According to PBEsol on HSE06 geometries, the B_Al–Sc_Al pair in aluminum nitride (AlN) (charge -1, spin 1/2, about C1 symmetry, nucleus: N with 4 Al at 1.89 to 1.94 Å and 1 Sc at 2.86 Å, 2.86 Å from the atom with the most spin) has a ¹⁴N Fermi contact hyperfine constant of 24.8 MHz, a nitrogen-14 anisotropic hyperfine parameter (A∥ − a)/2 of 0.78 MHz, a ¹⁴N nuclear quadrupole coupling constant of 0.61 MHz and a site spin magnetisation (Voronoi-cell integration) of 0.035 electrons.